Computed values

At the r2SCAN level, a Zn atom (bonded to 4 O; 3.70 Å from the defect) at an O vacancy (charge +2; the missing O was bonded to 2 In and 1 Zn; nearest metals Zn at 2.8 Å, In at 2.9 Å, Zn at 3.2 Å, In at 3.3 Å and Ga at 3.6 Å) in InGaZnO4 (amorphous, low density, 5.53 g/cm³) (remark: such values missed their lab check; a learned potential made the glass) shows a ⁶⁷Zn NQCC (C_Q) of 11.4 MHz and a quadrupolar asymmetry of 0.72.